Computed values

ordered Mg0.5Cd0.25Zn0.25O (#123); DFT-r2SCAN (remark: doubtful); m_h* (harmonic average over directions) 0.679 mₑ
AlBN2(11-20) (#160), 8.5 Å thick film; DFT-r2SCAN; electron affinity χ 2.23 eV
Ta2CAl(11-20) (#166), 6.2 Å thick film; DFT-PBEsol; surface energy 2.78 J m⁻²
AlIn2GaO6 (P-6m2), Sn substituting for In, 1 in 6; SevenNet-l3i5 (machine-learned potential); substitutional energy 0.74 eV
ordered Hf0.5Ti0.5O2 (#11), point defect N(O) (site 1 of 4), substitution level 1/16; DFT-PBEsol; net μ_spin per cell 1 μ_B; largest single-site spin moment (m_max) 0.535 μ_B
GaAl2As3 (I-4m2), (100) surface, 6.0 Å film; DFT-PBEsol; electron affinity χ 5.05 eV
ThHfSi2O8 (#119), point defect P(O) (site 1 of 2), substitution level 1/24; r2SCAN+D3(BJ); net μ_spin per cell 1 μ_B; largest single-site spin moment (m_max) 0.280 μ_B
ordered Sc0.5Al0.5N(11-20) (#187), 7.0 Å thick film; SCAN; calculated minimum vertical band gap 1.445 eV
ordered Ba0.5Sr0.5F2 (#31), point defect Vac(Sr)^0, vs. pure elements, 24 atoms/cell; DFT-PBE; E_f 12.64 eV
monoclinic ZrO2(001) (#14), 10.4 Å thick film; DFT-PBEsol; surface energy 1.52 J m⁻²; vs expt.: ZrO2 (monoclinic, P21/c): mean surface energy = 1.9 J/m² (surface enthalpy, derived from calorimetric data)
HfZr2TiO8 (P-1); PBE0 (remark: doubtful: it includes the strain energy of another functional's geometry); enthalpy of mixing ΔH_mix from the C2/m end members HfTi3O8 and HfZr3O8 13.62 meV per atom
Nb2CN (P-6m2); DFT-PBEsol; density of states within about 0.4 eV of the Fermi energy 0.485 states/eV per atom